DFT results

Task: estimate the r2SCAN result for Cs3Ag3Sb2 (cesium silver antimonide) [No. 166].
Answer: ΔH_f -0.44 eV atom⁻¹